First-principles data

LaLuO3 (space group P3m1), +0.8% uniaxial strain along [0001]; SevenNet-l3i5+D3(BJ) (machine-learned potential); energy relative to the unstrained cell: 0.314 meV/atom; uniaxial stress, positive in tension: 0.877 GPa
BiVC2 (space group P63mc), -1.2% biaxial strain in the (0001) plane; LDA; energy relative to the unstrained cell: 4.840 meV/atom; mean in-plane stress, positive in tension: -3.960 GPa
ordered AlAs0.5Sb0.5 (space group P3m1, #156), biaxially strained by -3% in the (0001) plane; WC; energy relative to the unstrained cell: 20.69 meV/atom; mean in-plane stress, positive in tension: -4.425 GPa
Al7Ga2P3As6 (space group Cm, #8), uniaxial [100] strain of -3%; GFN1-xTB (tight binding); energy relative to the unstrained cell: 5.349 meV/atom; uniaxial stress, positive in tension: -2.579 GPa
niobium arsenide (space group I4_1md, #109), (001)-plane biaxial strain: +2%, cell clamped out of plane; PET-OMAD-S (machine-learned potential); energy relative to the unstrained cell: 16.17 meV/atom; mean in-plane stress, positive in tension: 7.168 GPa
Al2PAs (space group R3m), -1.2% biaxial strain in the (0001) plane; PET-OMat-S (machine-learned potential); energy relative to the unstrained cell: 3.318 meV/atom; mean in-plane stress, positive in tension: -2.052 GPa
Ta2TiC3 (space group Immm, #71), (010)-plane biaxial strain: -1.5%, cell clamped out of plane; SevenNet-0 (machine-learned potential); energy relative to the unstrained cell: 11.30 meV/atom; mean in-plane stress, positive in tension: -11.60 GPa
LiSc2Ga2 (space group P4/mbm, #127), biaxially strained by -2.4% in the (100) plane; PET-OMat-S (machine-learned potential); energy relative to the unstrained cell: 6.992 meV/atom; mean in-plane stress, positive in tension: -2.359 GPa
PdAu (space group R-3m, #166), (0001)-plane biaxial strain: +2.25%, cell clamped out of plane; SevenNet-l3i5 (machine-learned potential); energy relative to the unstrained cell: 15.66 meV/atom; mean in-plane stress, positive in tension: 6.246 GPa
Ti2ZrNbGe2Si6 (space group C222), -0.8% biaxial strain in the (010) plane; PW91 (remark: doubtful: it includes the strain energy of another functional's geometry); energy relative to the unstrained cell: 8.126 meV/atom
CrTiCN (space group Cm, #8), under +2.4% shear between [001] and [010]; PET-OMat-S (machine-learned potential); energy relative to the unstrained cell: 1.537 meV/atom; shear stress: 2.214 GPa
ZrTa2 (space group I4/mmm, #139), uniaxial [001] strain of -3%; PET-MAD-S 1.6 (machine-learned potential); energy relative to the unstrained cell: 3.108 meV/atom; uniaxial stress, positive in tension: -1.749 GPa
ScBi2FeO6 (space group R3, #146), biaxially strained by +1.2% in the (0001) plane; PET-OMat-S (machine-learned potential); energy relative to the unstrained cell: 3.288 meV/atom; mean in-plane stress, positive in tension: 3.171 GPa
Si3C5 (space group P-43m, #215), biaxially strained by -0.75% in the (001) plane; GFN1-xTB (tight binding); energy relative to the unstrained cell: 1.553 meV/atom; mean in-plane stress, positive in tension: -3.421 GPa
Co2Ni2SiGe (space group Pm), +1.5% uniaxial strain along [001], other dimensions held; PBEsol; energy relative to the unstrained cell: 2.588 meV/atom; uniaxial stress, positive in tension: 4.918 GPa
Mg5Cd3S8 (space group P-4), +1% uniaxial strain along [100]; PBEsol; energy relative to the unstrained cell: 0.194 meV/atom; uniaxial stress, positive in tension: 0.291 GPa
HfMoSi (space group Pnma), +1.12% shear strain between [100] and [010]; MACE-MPA-0 (machine-learned potential); energy relative to the unstrained cell: 0.889 meV/atom; shear stress: 1.542 GPa
beta-silicon nitride, (0001)-plane biaxial strain: +1%, cell clamped out of plane; PBEsol+D3(BJ); energy relative to the unstrained cell: 3.828 meV/atom; mean in-plane stress, positive in tension: 5.744 GPa
ordered W0.75Mo0.25S0.75Se1.25 (space group P3m1, #156), uniaxial [11-20] strain of -2%; PBE+D3(BJ); energy relative to the unstrained cell: 5.251 meV/atom; uniaxial stress, positive in tension: -4.473 GPa
AgGaSeTe (space group Cc, #9), biaxially strained by -2.4% in the (001) plane; MACE-MPA-0 (machine-learned potential); energy relative to the unstrained cell: 4.354 meV/atom; mean in-plane stress, positive in tension: -1.050 GPa
ordered Sn0.25Ge0.25Si0.5O2 (space group P1, #1), biaxially strained by +1.5% in the (001) plane; PBE; energy relative to the unstrained cell: 1.688 meV/atom; mean in-plane stress, positive in tension: 1.375 GPa
In2Al5As5Sb2 (space group R3m, #160), (0001)-plane biaxial strain: +2%, cell clamped out of plane; PBE; energy relative to the unstrained cell: 8.636 meV/atom; mean in-plane stress, positive in tension: 2.458 GPa
Hf4CP4 (space group I4/mmm, #139), biaxially strained by -1.2% in the (001) plane; PET-OMat-S (machine-learned potential); energy relative to the unstrained cell: 3.453 meV/atom; mean in-plane stress, positive in tension: -1.977 GPa
AlTiNbO6 (space group P4_2nm, #102), uniaxial [110] strain of +1%; PBEsol; energy relative to the unstrained cell: 1.131 meV/atom; uniaxial stress, positive in tension: 3.911 GPa